DFT results

1. hexagonal rubidium magnesium iodide RbMgI<sub>3</sub> (P6<sub>3</sub>/mmc): G0W0 with spin-orbit coupling theoretical band gap E<sub>g</sub> 5.10 eV